Simulation summary

Within hybrid DFT (HSE06), LuScInF7 [#38] (remark: doubtful: it includes the strain energy of another functional's geometry) is found to have a ΔE_mix vs. Cmmm Sc2InF7 and Cmmm Lu2InF7 of 8.846 meV/atom.
Within DFT (r2SCAN), Y2Al2Se [#166] is found to have an electronic DOS in a window of about ±0.2 eV centered on the Fermi energy of 0.327 states/eV per atom, a Drude plasma energy ħω_p averaged over directions of 2.986 eV, an ab-plane unscreened plasma frequency of 2.988 eV, an unscreened plasma frequency along c of 2.981 eV, a direction-averaged ρλ of 28.20 10⁻¹⁶ Ω m² and a (ρλ)_ab of 27.91 10⁻¹⁶ Ω m².